DFT results

Within DFT (PBEsol), ordered CuIn$_{0.5}$Ga$_{0.5}$O$_2$ (P$\bar{3}$m1) (-1.2% biaxial strain in the (0001) plane) is found to have an average volume per atom of 12.1 Å³/atom.
ordered Cd$_{0.2}$Hg$_{0.8}$S (P3m1) was studied in PET-OMat-S (machine-learned potential), where its C$_{44}$ equals 14.16 GPa, its Poisson's ratio (Voigt–Reuss–Hill average) equals 0.356, its longitudinal sound speed in the polycrystalline material equals 3.291 km/s, its polycrystalline transverse sound velocity equals 1.556 km/s and its Debye temperature Θ$_D$ from the average sound velocity equals 174.1 K.